Compound & Space group & System & Theory & Surface energy [J/m2] \\
\hline
MgSrCl$_{4}$ & #88 & (112) surface plane & r2SCAN & 0.29 \\
Pd$_{3}$Ba$_{2}$ & #64 & (010) surface plane & r2SCAN & 0.59 \\
Zn$_{3}$Sr$_{2}$O$_{5}$ & #38 & (120) surface plane & r2SCAN & 0.79 \\
ZnSrBr$_{4}$ & #88 & (110) surface plane & r2SCAN & 0.20 \\
Sc11Ru4 & Fm-3m & (100) surface & r2SCAN & 1.56 \\
CuScSi & #62 & (100) surface plane & r2SCAN & 1.81 \\
NbGaI$_{8}$ & #12 & (010) surface plane & r²SCAN+U & 0.04 \\
W$_{2}$RbO$_{6}$ & #160 & (11-20) surface plane & r2SCAN & 0.72 \\
CuS$_{2}$Br$_{6}$ & #2 & (1-20) surface plane & r²SCAN+rVV10 & 0.19 \\
In$_{5}$IrNa & #123 & (113) surface plane & r2SCAN & 0.69 \\
ordered Cd$_{0.75}$Zn$_{0.25}$O & #31 & (010) surface plane & r2SCAN & 0.92 \\
RhNi$_{2}$S$_{4}$ & #74 & (001) surface plane & r²SCAN+rVV10 & 0.92 \\